DFT results

- Ba1 Hf2 O6 Pb1 in Pmm2, ε_[001] = +2.4%, uniaxial: DFT (PBE) (remark: doubtful) hole effective mass (harmonic mean over directions) 1.849 m₀
- Al1 In1 N3 Y1 in P2_1, [100]–[010] shear strain: +3.6%: DFT (PBEsol) hole effective mass (harmonic mean over directions) 1.895 m₀, strain energy 3.849 meV per atom, τ 2.421 GPa
- alpha-Ga4GeO8, biaxially strained by +2% in the (010) plane, cell otherwise fixed: DFT (PBEsol) hole effective mass (harmonic mean over directions) 3.073 m₀, strain energy 9.001 meV per atom, average in-plane stress (tensile positive) 6.691 GPa
- S1 Se1 Sn1 in Imma: DFT (PBEsol) (remark: doubtful: the gap is so narrow that the bands may be inverted) hole effective mass (harmonic mean over directions) 0.482 m₀
- ZrS2 in P21/c: DFT (PBE) hole effective mass (harmonic mean over directions) 0.449 m₀
- Bi4 Ca1 Mg4 Yb1 in C2/m, using the SrYbMg4Bi4 cell parameters: DFT (PBEsol) (remark: 4f levels left out) hole effective mass (harmonic mean over directions) 0.080 m₀
- B1 F4 Rb1 in P4/mbm: DFT-LDA (remark: doubtful: it relaxed to a cell whose proportions differ from the given one's by over 8%) hole effective mass (harmonic mean over directions) 5.277 m₀
- SnGeSi2O8 in Pmmm, +1.5% uniaxial strain along [010], other dimensions held: AM05 hole effective mass (harmonic mean over directions) 1.348 m₀
- Li2MnF6 in P42/mnm, -1.6% biaxial strain in the (001) plane: DFT (PBEsol) (remark: doubtful) hole effective mass (harmonic mean over directions) 6.634 m₀
- ScAlO3 in Pm-3m: DFT-LDA hole effective mass (harmonic mean over directions) 0.625 m₀
- wurtzite GaP in P6_3mc, ε_[11-20] = +2.4%, uniaxial: r2SCAN+D4 hole effective mass (harmonic mean over directions) 0.283 m₀, strain energy 5.094 meV per atom, uniaxial stress (tension positive) 3.473 GPa [measured: unstrained GaP (zincblende, F-43m): hole mass 0.5 m_e (300 K)]
- I3 Pb1 Tl1 in Pm-3m, external pressure of 6 GPa: PW91 hole effective mass (harmonic mean over directions) 0.023 m₀
- Ba1 O6 Sr1 Zr2 in P4/mmm: DFT (PBE) (remark: doubtful) hole effective mass (harmonic mean over directions) 1.261 m₀
- Al2 As1 In1 Sb2 in I-4m2: DFT-LDA hole effective mass (harmonic mean over directions) 0.100 m₀
- O6 Ti1 Zn2 Zr1 in R3: DFT (PBEsol) hole effective mass (harmonic mean over directions) 1.550 m₀
- Ba2 O9 Sr1 Ti3 in P-3m1, uniaxial ε_[11-20] = -3%, ε⊥ = 0: DFT (PBE) (remark: doubtful) hole effective mass (harmonic mean over directions) 1.146 m₀
- Zn4S3Te in Cm, at 8 GPa: GLLB-SC (remark: doubtful) hole effective mass (harmonic mean over directions) 0.377 m₀
- Cu1 Li2 Na1 Se4 Ti1 in P-42m, -1% isotropic strain within the (001) plane: DFT (PBE) (remark: doubtful) hole effective mass (harmonic mean over directions) 1.532 m₀
- ScNbO4 in Cmmm, +1.2% biaxial strain in the (010) plane: DFT (PBEsol) hole effective mass (harmonic mean over directions) 2.169 m₀
- K1 La1 O6 Zr2 in I-42m, +2.4% isotropic strain within the (001) plane: DFT (PBEsol) hole effective mass (harmonic mean over directions) 1.327 m₀, strain energy 13.15 meV per atom, average in-plane stress (tensile positive) 6.444 GPa
- Al2 La1 Lu1 O6 in I-42m: WC hole effective mass (harmonic mean over directions) 1.069 m₀
- Ba1 Hf1 O6 Sn1 Zr1 in I-4: mBJ (remark: doubtful) hole effective mass (harmonic mean over directions) 1.178 m₀
- Pb4SSe2Te in Pm: MS2 (remark: doubtful: the gap is so narrow that the bands may be inverted) hole effective mass (harmonic mean over directions) 0.149 m₀
- Al2 Ga1 In1 Se6 in R3: DFT-LDA (remark: doubtful: the gap is so narrow that the bands may be inverted) hole effective mass (harmonic mean over directions) 0.470 m₀
- Hf2 O10 Zr3 in C2/m, [001]–[010] shear strain: +1.5%: r2SCAN meta-GGA (remark: doubtful) hole effective mass (harmonic mean over directions) 0.711 m₀
- Al3 In1 O6 in Cm, -1.5% isotropic strain within the (100) plane: WC hole effective mass (harmonic mean over directions) 2.977 m₀
- Na3 O4 V1 in I-42m: RPBE+U (remark: doubtful) hole effective mass (harmonic mean over directions) 7.000 m₀
- Mg3CdO4 in Pm-3m, -1.5% biaxial strain in the (111) plane, other dimensions held: DFT (PBE) (remark: doubtful) hole effective mass (harmonic mean over directions) 0.720 m₀
- Cd1 Mg1 O6 Zn4 in P3m1: DFT (PBE) hole effective mass (harmonic mean over directions) 0.519 m₀
- In1 N6 Sc5 in P2/m, biaxially strained by +2.4% in the (001) plane, cell otherwise fixed: WC hole effective mass (harmonic mean over directions) 0.418 m₀
- Sc2SeTe2, sheet: DFT (PBEsol) hole effective mass (harmonic mean over directions) 0.170 m₀
- AlB3N4 in Imm2, at 4.5 GPa: r2SCAN+D3(BJ) (remark: doubtful) hole effective mass (harmonic mean over directions) 1.130 m₀